ωB97M-V//r2SCAN+rVV10 gives CF₂ on H-terminated Ge(111), all top-layer Ge dangling bonds capped by H (coverage 0.80 per nm², reacted: CHF2 (with H from the surface, on Ge)) (remark: not checked against measurements; other products may be lower) a reactive adsorption energy from the gas (negative if exothermic) of -2.51 eV.